DFT results

We ran TASK on substitutional C at the Si site near the interface between SiO₂ and the polar faces of 4H-SiC (5.2 Å inside the a-SiO₂ layer, measured from interface 2 with the C-face (0001̄) of 4H-SiC, site bonded to 4 O atoms) (remark: one site in one model; a metastable level in HSE06; not converged with the cell's size; the same calculation in HSE06 missed its lab check) and found that its thermodynamic charge-state transition energy (-1/-2) measured from the valence band top of 4H-SiC is 2.11 eV.